DFT results

With DFT-r2SCAN, we obtain for Ca6Ag5Ga [Cmmm, No. 65] a colour CIELAB (L*) of 81, a colour CIELAB (a*) of 1, a colour CIELAB (b*) of 15 and a colour CIELAB (C*) of 15.
With DFT-r2SCAN, we obtain for La2AgGa4Al3 [P-4m2, No. 115] a colour CIELAB (L*) of 83, a colour CIELAB (a*) of 0.00, a colour CIELAB (b*) of 1 and a colour CIELAB (C*) of 1.
Calculations on Fe3Ge [Pm-3m] with DFT-r2SCAN yield a colour CIELAB (L*) of 82, a colour CIELAB (a*) of -1, a colour CIELAB (b*) of 8 and a colour CIELAB (C*) of 8.
Calculations on YIr4Ge6 [I-42m, No. 121] with DFT-r2SCAN yield a colour CIELAB (L*) of 72, a colour CIELAB (a*) of -3, a colour CIELAB (b*) of -2 and a colour CIELAB (C*) of 3.
Calculations on Nb3Cr3C [Fd-3m] with DFT-r2SCAN yield a colour CIELAB (L*) of 82, a colour CIELAB (a*) of 0.00, a colour CIELAB (b*) of 3 and a colour CIELAB (C*) of 3.
Calculations on Mg2Pd3Bi2 [R3m, No. 160] with DFT-r2SCAN yield a colour CIELAB (L*) of 75, a colour CIELAB (a*) of -4, a colour CIELAB (b*) of 1 and a colour CIELAB (C*) of 5.
With DFT-r2SCAN, we obtain for Ni4AgIn [F-43m] a colour CIELAB (L*) of 83, a colour CIELAB (a*) of -1, a colour CIELAB (b*) of 9 and a colour CIELAB (C*) of 9.
With DFT-r2SCAN, we obtain for EuYbSn [P63/mmc] a colour CIELAB (L*) of 75, a colour CIELAB (a*) of -3, a colour CIELAB (b*) of 3 and a colour CIELAB (C*) of 4.
With DFT-r2SCAN, we obtain for Ca3ZnIn2 [Cmmm] a colour CIELAB (L*) of 81, a colour CIELAB (a*) of 1, a colour CIELAB (b*) of 2 and a colour CIELAB (C*) of 2.
With DFT-r2SCAN, we obtain for ZrAgZn11 [C2/m] a colour CIELAB (L*) of 80, a colour CIELAB (a*) of 2, a colour CIELAB (b*) of -3 and a colour CIELAB (C*) of 4.
With DFT-r2SCAN, we obtain for SrLaAgAu [Amm2, No. 38] a colour CIELAB (L*) of 76, a colour CIELAB (a*) of 7, a colour CIELAB (b*) of 3 and a colour CIELAB (C*) of 7.
Calculations on CaRhGe3 [I4mm] with DFT-r2SCAN yield a colour CIELAB (L*) of 76, a colour CIELAB (a*) of 11, a colour CIELAB (b*) of 1 and a colour CIELAB (C*) of 11.